[PBEsol] Co (P6_3/mmc, No. 194), (0001) cleavage through a layer of substitutional Ni on Co sites, 4.78 Ni atoms/nm² (1 per 4 primitive surface cells), charge-neutral supercell, cleaved between atomic layers 1.98 Å apart (remark: this method missed its lab check): change in relaxed work of separation per Ni atom (bulk-to-surface segregation energy, negative if embrittling) = -0.08 eV, relaxed (W_sep − W_sep,pure)/W_sep,pure = -1.2 %